Calculated properties

At the PBEsol ΔSCF on r2SCAN geometries level, C on O's site next to C on O's site in monoclinic HfO2 [P21/c] (charge +2, on the O site with 3 Hf at 2.04 to 2.14 Å, atom: Hf with 5 O at 2.03 to 2.12 Å and 2 C at 2.34 to 2.35 Å, 2.3 Å from the defect) (remark: such values missed their lab check, which had only other elements; the frozen core may make Hf's shifts 10 to 20% too large) shows a Hf 4f XPS chemical shift relative to the defect-free host of 0.50 eV.

According to ωB97M-V//ωB97X-D3(BJ), gas-phase Mn(CO)⁺ production via e⁻ + Mn(CO)2 → Mn(CO)⁺ + CO + 2e⁻ (remark: not checked against measurements) has a thermochemical reaction threshold ΔE(0 K) of 7.13 eV.

According to DD-PBE0 on r2SCAN geometries, interstitial Ru in amorphous Al2SiO5 (+2 charge state, Fermi level at the middle of the gap, averaged over supercells using the most stable site in each) (remark: not checked against measurements; a learned potential made the glass) has a solution energy (atomic Ru reference) of -2.48 eV.

At the r2SCAN+rVV10 level, the reaction HfCl4 → HfCl3* + Cl* at a full inhibitor layer of 3-hexyne (bound by hexyne → C6H9* + ½ H2; 3.4 per nm²) on bare W(110) slab (1.48 nm² supercell) (remark: not checked against measurements; the top may be a constrained point on the way into the layer) shows an apparent barrier (transition state vs. separated reactants) of 1.02 eV, an activation energy from the adsorbed state of 1.50 eV and a transition-state energy difference between the inhibited and uninhibited surfaces (inhibited − uninhibited, each at its best site) of 4.04 eV.

At the HSE06 on r2SCAN geometries level, an O atom (bonded to 1 In and 2 Zn at 1.89 to 2.10 Å) in a-In–Ga–Zn–O with cation ratio In:Ga:Zn = 1:3:6 (pristine, quenched model 3) (remark: such values missed their lab check; a learned potential made the glass) shows a C_Q (e²qQ/h) of ¹⁷O of 2.58 MHz.

According to r2SCAN ΔSCF on r2SCAN+rVV10 geometries, an O atom (bonded to Ru; one of 2 alike) of intact adsorbed RuO4 on H_fcc/Ru(0001) at θ_H = 1 (adsorbed at a surface density of 0.99 × 10¹⁴ per cm²) (remark: not checked against measurements; at best metastable, as a reacted form is lower) has an O 1s XPS shift due to initial-state effects, relative to Ru-bound O in RuO4 vapor, after adding the work function of the surface without adsorbate of -1.67 eV.

According to DFT (r2SCAN), the Ti-S pair (Ti on Al's site and S off-centre on a vacant Al site) in Al [Fm-3m] (supercell of 108 sites, pair distance 4.29 Å, ideal sites 3.99 Å apart, no shared host neighbours, S with 3 neighbouring Al) has a change in relaxation volume upon pair formation of -0.8 Å3, a maximum host-atom displacement of 0.15 Å, a Bader charge on Ti of 0.92 e, a d_min(Ti-Al) of 2.78 Å, an off-centre shift of titanium relative to its lattice site of 0.03 Å and a Bader charge on S of -1.79 e.

At the r2SCAN ΔSCF on r2SCAN+rVV10 geometries level, an O atom (in C5H3F6O2; bonded to H and C; donating an H bond to O) of reacted hexafluoroacetylacetone (enol) (turned into C5H3F6O2 (with H from the slab, on Si)) on Si0.5Ge0.5(100)(2×1) surface with one hydrogen atom bonded to each end of every dimer (adsorbed at a surface density of 0.82 × 10¹⁴ per cm²) (remark: not checked against measurements; one random arrangement of the alloy; other products may be lower) shows a core-level O 1s binding-energy shift (relative to O bonded to H and C in gaseous Hhfac) of -2.29 eV, an initial-state part of the O 1s shift (relative to O bonded to H and C in gaseous Hhfac) of -1.21 eV and a final-state (screening) part of the O 1s shift (relative to O bonded to H and C in gaseous Hhfac) of -1.08 eV.